Computed values

With HSE06 hybrid DFT, we obtain for the (0 1 0) surface of KNO3 phase IV (10.6 Å slab) an electron affinity of 3.07 eV.